Computed values

BaPdO<sub>3</sub> (space group P6<sub>3</sub>mc, No. 186) by mBEEF (remark: doubtful) -> hole conductivity effective mass (directional harmonic mean) 3.505 m_0
HfSnS4 (space group C2/c), sheet, 2 layers by r²SCAN+rVV10 -> hole conductivity effective mass (directional harmonic mean) 0.637 m_0
NbV<sub>3</sub>O<sub>10</sub> (space group P1, No. 1) by LAK -> hole conductivity effective mass (directional harmonic mean) 2.872 m_0
MgCd<sub>2</sub>ZnO<sub>4</sub> (space group C2/m, No. 12) by r2SCAN (remark: doubtful) -> hole conductivity effective mass (directional harmonic mean) 0.906 m_0
MgGaAlSe3Te (space group P1) by PBEsol (remark: doubtful) -> hole conductivity effective mass (directional harmonic mean) 0.415 m_0
RbNbI<sub>4</sub>Cl<sub>2</sub> (space group P-1, No. 2) by AM05 -> hole conductivity effective mass (directional harmonic mean) 0.461 m_0
Ca<sub>3</sub>Hf<sub>2</sub>SnN<sub>6</sub> (space group C2/m, No. 12) by vdW-DF -> hole conductivity effective mass (directional harmonic mean) 0.416 m_0, enthalpy of mixing ΔH<sub>mix</sub> from the R-3m end members CaHfN<sub>2</sub> and CaSnN<sub>2</sub> 39.82 meV atom⁻¹
HfZrTi<sub>2</sub>S<sub>8</sub> (space group C2/m, No. 12), nanosheet, 1 layer by r²SCAN+D3(BJ) -> hole conductivity effective mass (directional harmonic mean) 0.218 m_0
In<sub>3</sub>GaAl<sub>2</sub>P<sub>6</sub> (space group C222, No. 21) by MS0 -> hole conductivity effective mass (directional harmonic mean) 0.271 m_0
MgSn<sub>5</sub>Te<sub>6</sub> (space group C2/m, No. 12) by rSCAN (remark: doubtful: the gap is so narrow that the bands may be inverted) -> hole conductivity effective mass (directional harmonic mean) 0.106 m_0
In<sub>3</sub>TaO<sub>4</sub> (space group Imm2, No. 44) by SCAN (remark: doubtful) -> hole conductivity effective mass (directional harmonic mean) 1.261 m_0
Tl<sub>2</sub>O (space group R-3m, No. 166), nanosheet, 1 layer by rev-vdW-DF2 -> hole conductivity effective mass (directional harmonic mean) 0.231 m_0
LaYbH2O4 (space group Pm) by HSE06 -> hole conductivity effective mass (directional harmonic mean) 1.890 m_0
CdPbO3 (space group R-3) by r2SCAN (remark: doubtful: the gap is so narrow that the bands may be inverted) -> hole conductivity effective mass (directional harmonic mean) 1.985 m_0
TiSiO<sub>4</sub> (space group I4<sub>1</sub>/a, No. 88) by r2SCAN (remark: doubtful) -> hole conductivity effective mass (directional harmonic mean) 1.503 m_0
Pb<sub>2</sub>Sn<sub>2</sub>HgS<sub>5</sub> (space group Cm, No. 8) by PBEsol (remark: doubtful) -> hole conductivity effective mass (directional harmonic mean) 0.232 m_0